DFT results

formula; symmetry; system; functional; remark; result
reaction 5 Ti(CH3CH(CH3)O)4(g) + 3 SiH4(g) → Ti5Si3(s) + 20 CH3C(CH3)O(g) + 16 H2(g); -; -; r2SCAN+rVV10//rev-vdW-DF2; this method missed its lab check, putting depositions too far uphill; "electronic reaction energy 32.06 eV; reaction free energy with each gas at 1 bar (200 °C) 8.22 eV; reaction free energy with each gas at 1 bar (300 °C) 4.02 eV; reaction free energy with each gas at 1 bar (400 °C) -0.19 eV"
ZrB2; P6/mmm; Pd in solid solution, Δμ_i ≤ 0 and vacancy E_f ≥ 0 as the only bounds on the rich limits, no limits from other compounds; PBEsol on r2SCAN geometries; "not checked against measurements; may not be converged with the cell's size; this route is in doubt"; "equilibrium activation energy of diffusion as an interstitial, from its most stable site (Zr-rich) 8.56 eV; equilibrium activation energy of diffusion as an interstitial, from its most stable site (B-rich) 9.07 eV"